Simulation summary

| Compound | Case | Method | Average dynamical charge of Sm, Born (transverse) [e] | Average dynamical charge of Hf, Born (transverse) [e] | Average dynamical charge of O, Born (transverse) [e] |
|---|---|---|---|---|---|
| monoclinic (P21/c) HfO2 with Sm on 6.25% of the cation sites and compensating vacancies on 1.56% of the O sites | stress-free, one quasi-random Hf30Sm2O63 cell | r2SCAN+rVV10 | 3.99 | 5.11 | -2.56 |